DFT results

Crystal & System & Method & Remark & Result \\
\hline
CH3CHC(O)CHCHCHCH adsorbed on Rh(111) & - & RPBE//rev-vdW-DF2 & the same calculation in rev-vdW-DF2 missed its lab check & formation energy referenced to gas-phase CH$_4$, H$_2$O and H$_2$ 8.67 eV \\
Ti(HI)(NH)I on the mixed nitrogen/titanium-terminated TiN (100) surface & - & RPBE//rev-vdW-DF2 & the same calculation in rev-vdW-DF2 missed its lab check & energy of formation from Ti(s), HI(g), NH$_3$(g) and H$_2$(g) -1.76 eV \\
Ni(CH3N(CH3)CH2CHN(CH3)CH3) adsorbed on Ni-terminated δ-Ni2Si(100) (axes b < a < c) & - & optB88-vdW//rev-vdW-DF2 & the same calculation in rev-vdW-DF2 missed its lab check & energy of formation from Ni(s), CH$_4$(g), NH$_3$(g) and H$_2$(g) 3.79 eV \\
nitrogen vacancy near the interface of (0001)-oriented GaN with Al$_2$O$_3$ & 1.5 Å into the GaN from interface 1, the Ga face, (0001), of GaN against Al2O3, at a site bonded to 4 Ga, Fermi level at the VBM of GaN, against N2 molecules & HISS & one site in one model; the defect moves or rebonds away from this site; includes a wider rearrangement of the stack; not checked against measurements & defect formation energy E$_f$ for q = +2 -1.26 eV; defect formation energy E$_f$ for q = +1 -0.03 eV \\